| Compound | Space group | Method | Remark | Mixing energy relative to SrZrO3 and SrPbO3 in the Pnma structure [meV atom⁻¹] |
|---|---|---|---|---|
| Sr2ZrPbO6 | P21/c | LDA | doubtful: it includes the strain energy of another functional's geometry | -0.763 |